Within DFT-r2SCAN, orthorhombic LaInO3 (Pnma) is found to have an energy of formation of -2.8 eV/atom.

Within r2SCAN+U, ZnSc2CrO6 (P-1) is found to have an energy of formation of -2.9 eV/atom.